Computed values

U$_3$Ir$_3$Sb$_4$ (I$\bar{4}$3d), face: (1 0 0) by r2SCAN, with faces that PET-OMat relaxed and DFT didn't => formation energy of a 5 nm nanoparticle (slabs relaxed with an MLIP only) -0.496 eV per atom